Simulation summary

- dissociation of adsorbed N2H4 into adsorbed NH2NH and H on F-precovered Mo(321) (10.8 F atoms per nm²), 1.11 nm² cell: rev-vdW-DF2 (remark: not checked against measurements; the layer rearranges into a higher form than its reference, and a lower one may exist) ΔE_rxn (species adsorbed separately) -0.35 eV
- the reaction SiH2Cl2* → SiH2Cl* + Cl* on Si-terminated IrSi(011) (axes b < a < c) precovered with 4.4 PF3 per nm², 1.57 nm² cell: optB88-vdW//rev-vdW-DF2 (remark: not checked against measurements) ΔE_rxn (species adsorbed separately) -0.41 eV
- the reaction SiHCH3* → SiCH3* + H* on Ni/Si-terminated NiSi(010) (axes b < a < c): optB88-vdW//rev-vdW-DF2 (remark: not checked against measurements) ΔE_rxn (species adsorbed separately) -0.17 eV
- hydroxylated α-Al2O3(0001), with 15.3 bridging OH per nm², reaction O-H* + Ge(OMe)4 → O-Ge(OMe)3* + MeOH (first ligand exchange), 1.37 nm² cell: RPBE//r²SCAN+rVV10 (remark: not checked against measurements) reaction energy from separated reactants to separated products 0.49 eV, energy of the separated products relative to the separated reactants for the best site identified 0.26 eV, ΔE (separated reactants → adsorbed products, before desorption) 0.32 eV, desorption energy of the gas-phase product 0.17 eV
- Hf2Si2O5N2 with an amorphous structure, reaction Si-N + H2 → Si-H + H-N of one molecule with one Si-N bond, at one 1.78 Å bond picked for a low product, with the attacked Si bonded to 3 O and 1 N, and the leaving N to 3 Si at angles of 116° and 120° to the bond: PBE0-D3(BJ) on r²SCAN+rVV10 geometries (remark: the same calculation in r2SCAN+rVV10 missed its lab check on reaction energies; a learned potential made the glass; the search is unsure in glasses with a metal) energy change on reaction, starting from the free gas and the gas-free glass (negative when favoured) -1.36 eV
- CH2NH2(ads) → CH2(ads) + NH2(ads) on Al-terminated ZrAl3-type ZrAl3(110): RPBE//rev-vdW-DF2 (remark: not checked against measurements) ΔE_rxn (species adsorbed separately) -1.17 eV
- Si(111) with one F bonded to every outermost Si atom, etch step (*Si)SiF3 + Cl(g) → *Si• + SiClF3(g) (Cl• breaking the last Si-Si back bond; once the site has reacted with 2 F2), 1.15 nm² cell: r²SCAN+rVV10 (remark: not checked against measurements; an adsorbed atom starts beneath the surface; its electronic state is in doubt; without the halogen atom's spin-orbit coupling) reaction energy before product desorption, relative to the separated reactants -3.19 eV
- Si44O66 model of amorphous SiOₓ with x = 1.5, reaction Si-O + NH3 → Si-NH2 + H-O of one molecule with one Si-O bond, at one 1.63 Å bond picked for a low transition state, with the attacked Si bonded to 3 O and 1 Si, and the leaving O to 2 Si at an angle of 157° to the bond: rev-vdW-DF2 on r²SCAN+rVV10 geometries (remark: the same calculation in r2SCAN+rVV10 missed its lab check on reaction energies; the glass is a bond-switching model) energy change on reaction, starting from the free gas and the gas-free glass (negative when favoured) 0.64 eV
- adsorbate-free AlN(11-20), reaction GaCl3(g) → GaCl2* + Cl* (dissociative adsorption; GaCl2 goes to the Al atom and Cl to the N atom) at two bonded surface atoms (bare Al and bare N), 1.07 nm² cell: RPBE//r²SCAN+rVV10 (remark: not checked against measurements; other bonds change too) E(product) − E(separated reactants) 0.24 eV
- dissociation of adsorbed CoH(PF3)3 into adsorbed Co(PF3)3 and H on Co(0001): optB88-vdW//rev-vdW-DF2 (remark: this method puts whole depositions too far uphill; a bond is so stretched that an adsorbate may be little more than its pieces; a ligand is bound by another atom than usual) ΔE_rxn (species adsorbed separately) -0.18 eV
- elementary step Hf(NH3)F* → Hf(NH3)* + F* at the Hf/N-terminated (100) surface of HfN: r²SCAN+rVV10//rev-vdW-DF2 (remark: this method puts whole depositions too far uphill) ΔE_rxn (species adsorbed separately) 0.46 eV
- surface step Rh(CH2CHCH2)2* + H* → Rh(CH2CHCH2)* + CH3CHCH2* on the (100) face of rhodium: r²SCAN+rVV10//rev-vdW-DF2 (remark: this method puts whole depositions too far uphill) ΔE_rxn (species adsorbed separately) 0.51 eV
- non-crystalline Si3N4 with surface concentrations [NH2] = 4.3 nm⁻² and [NH] = 4.3 nm⁻², etch step (*N)Si(OH)3 + H2O(g) → *NH + Si(OH)4(g) (H2O breaking the last Si-N back bond, with a neighbouring group of the surface as the proton's relay; once the site has reacted with 2 H2O), at the Si that starts bonded to O at 1.62, O at 1.64, O at 1.64 and N at 1.75 Å, whose 1.75 Å bond breaks, 1.16 nm² cell: RPBE//r²SCAN+rVV10 (remark: not checked against measurements; its edge-sharing tetrahedra may be unusually reactive; one patch of a glass that a learned potential made; one site of one small amorphous model; the surface is metastable, as it has a lower form) reaction energy from separated reactants to separated products -0.84 eV, energy of the adsorbed products relative to the separated reactants -0.67 eV, desorption energy of the gas-phase product -0.18 eV
- otherwise clean GaAs(110) surface, reaction PH2* + H* → PH* + H2(g) (elimination from an adsorbed fragment; the group's H leaves with the other site's H, and its P atom bonds to that site) at two bonded surface atoms (Ga-PH2 and As-H), 1.35 nm² cell: r²SCAN+rVV10 (remark: not checked against measurements) reaction energy to the separated products 0.83 eV, ΔE_r to the adsorbed product state, prior to desorption 0.77 eV, desorption energy of the gaseous product 0.06 eV
- amorphous SiO2 with a surface OH concentration of 4.1 per nm², reaction O-H* + O-Fe(iPr-amd)* → (O)2Fe* + HiPr-amd (later ligand exchange; following O-H* + Fe(iPr-amd)2 → O-Fe(iPr-amd)* + HiPr-amd; the grafted Fe is bonded to one O of the surface; iPr-amd = N,N'-diisopropylacetamidinato), 1.45 nm² cell: rev-vdW-DF2//r²SCAN+rVV10 (remark: not checked against measurements; one patch of a glass that a learned potential made) reaction energy to separated products at the most favorable site found 1.24 eV
- surface step MeCp* + O* → cyclo[C(CH2)CHCHCHCH]* + OH* on Ir(100): r²SCAN+rVV10//rev-vdW-DF2 (remark: not checked against measurements) ΔE_rxn (species adsorbed separately) -0.59 eV
- reaction SiH3CH3* → CH3* + SiH3* on Ni-terminated δ-Ni2Si(100) (axes b < a < c) precovered with 5.7 Cl per nm², 1.05 nm² cell: RPBE//rev-vdW-DF2 (remark: not checked against measurements) ΔE_rxn (species adsorbed separately) 0.47 eV
- reaction Ni(EtCp)2* + H* → Ni(EtCp)* + EtCpH* on Al-terminated Ni2Al3(10-11), EtCpH: 1-ethylcyclopentadiene: r²SCAN+rVV10//rev-vdW-DF2 (remark: this method puts whole depositions too far uphill) ΔE_rxn (species adsorbed separately) -3.18 eV
- reaction Ni(CH3CH(CH2)CH3)(tmeda)Cl* + H* → Ni(tmeda)Cl* + CH3CH(CH3)CH3* on Al-terminated NiAl(100), tmeda: tetramethylethylenediamine: RPBE//rev-vdW-DF2 (remark: this method puts whole depositions too far uphill) ΔE_rxn (species adsorbed separately) -2.92 eV
- Ta(110) clean surface, reaction SiH4 → SiH3* + H* (dissociative adsorption), 1.23 nm² cell: RPBE//r²SCAN+rVV10 (remark: not checked against measurements) energy change from the separated reactants to the product, at the best site located -2.26 eV
- fluorinated bixbyite In2O3(111), with 10.1 F per nm², etch step *InF3 + HF(g) → *InF3-F + H (on 1 O) (HF splitting its H-F bond), at a site with one In that starts bonded to O at 2.09, O at 2.17, O at 2.29, F at 2.11, F at 2.16 and F at 2.24 Å, 1.78 nm² cell: r²SCAN+rVV10 (remark: not checked against measurements; a surface atom is also pulled from its site; the surface has many forms, and lower ones may exist) energy change on forming the product from the separated reactants -0.32 eV
- Al(CH3)3* → Al(CH3)2* + CH3* on Al-terminated Al3Ti(110) with 3.6 N(CH3)2 nm⁻² preadsorbed, 1.4 nm² cell: RPBE//rev-vdW-DF2 (remark: this method puts whole depositions too far uphill; an adsorbed state may be short-lived; it may split as it lands; the layer rearranges into a higher form than its reference, and a lower one may exist) ΔE_rxn (species adsorbed separately) 0.51 eV
- clean InP(110), etch step *InCl + HCl(g) → *InCl-Cl + H (on 1 P), where Cl is shared with In (HCl splitting its H-Cl bond; once the site has reacted with 1 HCl), 1.47 nm² cell: RPBE//r²SCAN+rVV10 (remark: not checked against measurements; the product is barely a minimum) energy of the product relative to the separated reactants -0.41 eV
- borophosphosilicate glass with three B and two P to 14 Si (modelled as Si28B6P4O75), reaction Si-O + CH3OH → Si-OCH3 + H-O of one molecule with one Si-O bond, mean over 3 typical bonds: PBE0-D3(BJ) on r²SCAN+rVV10 geometries (remark: the same calculation in r2SCAN+rVV10 missed its lab check on reaction energies; the glass is a bond-switching model) energy change on reaction, starting from the free gas and the gas-free glass (negative when favoured) 0.57 eV